Calculated properties

According to r2SCAN on r2SCAN+rVV10 geometries, an unsupported (101) nanosheet comprising 8 cationic layers of orthorhombic Pca21-ZrO2 (c as polar axis, peroxo groups on both surfaces from 1 additional O per 37 Å² on each) (remark: not checked against measurements; includes the effect of the field from its faces' net charge; the bare film is only metastable; it may have no barrier to the lower form; only metastable) has an E_ads per O bound as peroxide (vs. bare film + O2, negative if favorable) of -0.020 eV. At the r2SCAN+rVV10 level, an unsupported 8-cation-layer HfO2 (112) slab cleaved from the tetragonal P42/nmc phase (Miller indices referred to a 3.6 × 3.6 × 5.2 Å cell, NH substituted for O, 3 per 36 Å² surface cell on each side) (remark: not checked against measurements; the bare film is only metastable) shows a ΔE_rxn of the bare slab with NH3, evolving H2O, per O exchanged for NH (negative if exothermic) of 0.794 eV. At the one-shot HSE06 on r2SCAN+rVV10 orbitals and geometries level, an unsupported 8-cation-layer Hf0.5Zr0.5O2 (100) slab cleaved from the tetragonal P42/nmc phase (indexed using lattice parameters 3.6, 3.6 and 5.2 Å, Hf planes alternating with Zr planes, 1 exchange(s) of type O → 2 F per 37 Å² on each of the two surfaces) (remark: not checked against measurements; the bare film is only metastable; it may have no barrier to the lower form; only metastable) shows an oxygen-to-fluorine substitution energy of the bare film per O replaced by 2 F (reactant HF, byproduct H2O, negative if favorable) of -3.087 eV and a ΔIP vs. bare film (bulk VBM reference, mean of both surfaces) of 1.15 eV.